Simulation summary

B3LYP-D4/C-PCM with 12 explicit outer waters gives the [In(C2H4NO2)(H2O)4]²⁺ complex in water (octahedral, singlet, ligand bound by 1 O on N and 1 carbonyl O, protonated at amide N; ligand, in any protonation state: acetohydroxamate) a mean bond length from In to the ligand's carbonyl O of 2.189 Å, a mean bond length from In to the ligand's O on N of 2.193 Å, an average indium–water bond length of 2.196 Å, a number of hydrogen bonds donated to outer-sphere water molecules of 9 and a count of accepted hydrogen bonds from outer-sphere water of 2.